DFT results

Task: estimate the SCAN+rVV10 result for Hg$_{2}$SnGeP$_{4}$ (I-4) (remark: doubtful: the gap is so narrow that the bands may be crossed or inverted).
Answer: calculated minimum direct band gap 0.041 eV